crystal	space group	system	theory	remark	result
SnSSe	P6<sub>3</sub>mc, no. 186	ultrathin sheet, 3 monolayers	DFT-LDA	-	reciprocal of the direction-averaged inverse hole effective mass 0.377 m_0
Sc<sub>3</sub>InGaN<sub>5</sub>	Imm2, no. 44	-	r2SCAN meta-GGA	-	mean atomic volume 11.3 Å³ per atom
LuSi2NbO8	I-4	neutral Si vacancy (site 2 of 2), 48-atom cell	EV93	-	net spin magnetic moment per cell 4.002 μ_B; largest atomic spin magnetic moment 0.601 μ_B
Ni<sub>3</sub>CdO<sub>7</sub>	R-3, no. 148	-	r2SCAN meta-GGA	-	effective mass of electrons 1.42 m_0
CaAu<sub>2</sub>Si<sub>2</sub>	I4/mmm, no. 139	(100) surface, slab thickness = 6.5 Å	TM	-	calculated E<sub>g</sub> 0.00 eV
Ti5Ge3	P63/mcm	Li substituting for Ge, 8.33% Li	DFT (PBEsol)	-	average DOS within approximately ±0.4 eV of the Fermi level 0.801 states/eV per atom
CrSnO<sub>4</sub>	I-4m2, no. 119	(100) surface, slab thickness = 5.7 Å	HISS	doubtful: this k-mesh is coarse for a metal	IP 6.75 eV
Ba<sub>2</sub>Pd<sub>6</sub>GaAs	R-3m, no. 166	(11-20) surface, slab thickness = 9.9 Å	r2SCAN meta-GGA	-	average DOS within approximately ±0.2 eV of the Fermi level 0.533 states/eV per atom